Simulation summary

ZnCdSSe in P3m1, no. 156 by vdW-DF-cx -> enthalpy of formation -0.67 eV/atom
β-cristobalite SiO2 in I-42d, no. 122 by r²SCAN -> enthalpy of formation -3.02 eV/atom [experiment: SiO2 (α-quartz, P3121): formation enthalpy -217.5 kcal/mol (rotating-bomb calorimetry)]
In2SrBaAs2 in Pm, no. 6 by GGA-PBEsol -> enthalpy of formation -0.70 eV/atom
IrTaO4 in Cmmm, no. 65 by LDA (remark: doubtful: it includes the strain energy of another functional's geometry) -> enthalpy of formation -2.13 eV/atom